Simulation summary

* Os3RuP8 (#12): PBE (remark: doubtful: it includes the strain energy of another functional's geometry) mixing energy relative to RuP2 and OsP2 in the Pnnm structure -1.125 meV per atom